formula & symmetry & case & theory & substitution energy E_sub [eV] \\
\hline
Nb6Zn7 & R-3m & Zn-site Ga (6-fold site), 1/28 substitution & PBEsol & -0.57 \\